Computed values

SiO2 cancrinite framework at a temperature of 360 K and a pressure of 2 bar by PBE-D3(BJ) → excess energy over the quartz structure 10.4 kJ/mol per T